Calculated properties

r2SCAN on HSE06 geometries gives a Fe interstitial neighboring a H interstitial (Feᵢ–Hᵢ) in diamond cubic Si (charge +2, spin 3/2, about Cs symmetry) a total net spin on iron atoms of 2.54 electrons, a total net spin on hydrogen atoms of 0.00 electrons and a total net spin on silicon atoms of 0.46 electrons.